DFT results

CF$_{3}$C(O)$_{2}$CHC(O)O/Cu(111) by rev-vdW-DF2 → minimum adsorbate–surface O–Cu distance 1.96 angstrom, minimum adsorbate–surface C–Cu distance 2.20 angstrom, maximum O-C bond length within the adsorbate 1.42 angstrom, longest carbon-carbon bond length in the adsorbate 1.56 angstrom, C-F bond length of the adsorbed species 1.35 angstrom